Task: estimate the PBE result for Lu2Ge2O5 in P-3m1 (at 1.5 GPa) (remark: doubtful).
Answer: hole mass (harmonic mean over directions) 1.597 m_e